Computed values

Co4Ga (I4/m); DFT-r2SCAN; nearest-neighbour Co–Co distance 2.45 angstrom; minimum Co–Ga interatomic distance 2.52 angstrom
CaLa2Se3 (Immm); r2SCAN+rVV10; minimum Ca–Se interatomic distance 2.94 angstrom; minimum La–Se interatomic distance 3.02 angstrom
Cs2TlNi2F7 (I4/mmm); r2SCAN+U; minimum Ni–F interatomic distance 1.99 angstrom; minimum Tl–F interatomic distance 2.91 angstrom; minimum Cs–F interatomic distance 2.95 angstrom
MoMnGaC (P-6m2); DFT-r2SCAN; minimum Mn–C interatomic distance 2.00 angstrom; minimum Mo–C interatomic distance 2.11 angstrom; minimum Mn–Ga interatomic distance 2.66 angstrom; minimum Mo–Ga interatomic distance 2.76 angstrom
RbLiPuTe3 (Cmcm); r2SCAN+rVV10; minimum Li–Te interatomic distance 2.73 angstrom; minimum Pu–Te interatomic distance 3.06 angstrom; minimum Rb–Te interatomic distance 3.64 angstrom
NaSn(BF4)F2 (P1); DFT-r2SCAN; minimum B–F interatomic distance 1.39 angstrom; minimum Sn–F interatomic distance 2.05 angstrom; minimum Na–F interatomic distance 2.32 angstrom
Au7Zn2Al (C2/c); DFT-r2SCAN; minimum Au–Al interatomic distance 2.61 angstrom; minimum Au–Zn interatomic distance 2.64 angstrom
Na3CoCr3O8 (R-3m); r2SCAN+U; minimum Co–O interatomic distance 1.91 angstrom; minimum Cr–O interatomic distance 2.00 angstrom; minimum Na–O interatomic distance 2.34 angstrom
orthorhombic TeF6; r2SCAN+rVV10; minimum Te–F interatomic distance 1.83 angstrom
LaNiAgSi2 (P4/nmm); DFT-r2SCAN; minimum Ni–Si interatomic distance 2.33 angstrom; minimum Ag–Si interatomic distance 2.64 angstrom; minimum La–Si interatomic distance 3.16 angstrom
CsRbCuP (P21/m); r2SCAN+rVV10; minimum Cu–P interatomic distance 2.22 angstrom; minimum Rb–P interatomic distance 3.47 angstrom; minimum Cs–Cu interatomic distance 3.52 angstrom
K2Ta4O11 (R-3c); DFT-r2SCAN; minimum Ta–O interatomic distance 1.95 angstrom; minimum K–O interatomic distance 2.66 angstrom